| Formula | Space group | Functional | Result |
|---|---|---|---|
| Ni₃Te₂ | C2/m, No. 12 | r²SCAN+rVV10 | formation enthalpy -0.14 eV atom⁻¹ |
| LiBiPt2O4 | P4/nmm | HSE | theoretical energy band gap 1.25 eV |
| Co₆TmGe₆ | P6/mmm, No. 191 | r²SCAN | Tm 5d orbital occupancy per atom 2.5; Tm 5d-band center vs. E_F (occupied states) -4.02 eV; Co 3d orbital occupancy per atom 8.0; Co 3d-band center vs. E_F (occupied states) -1.95 eV; Ge 4s orbital occupancy per atom 1.4; Ge 4s-band center vs. E_F (occupied states) -9.37 eV |
| Y₆C₂O | C2/m, No. 12 | r²SCAN+rVV10 | reflectance at a wavelength of 450 nm 29 %; reflectance at a wavelength of 550 nm 32 %; reflectance at a wavelength of 633 nm 36 %; reflectance at a wavelength of 650 nm 38 % |